Simulation summary

| Crystal | Symmetry | Theory | Result |
|---|---|---|---|
| tetragonal MnCoB2 | I-4m2 | r2SCAN | density of electronic states g(E) within roughly 0.2 eV on either side of the Fermi level 0.471 states/eV per atom; spin polarization near the Fermi level 4.58 %; maximum local spin moment 2.078 μ_B |
| TaNbN2 | P3m1 | SCAN | density of electronic states g(E) within roughly 0.2 eV on either side of the Fermi level 0.230 states/eV per atom; ⟨v_F⟩ 3.455 10⁵ m/s |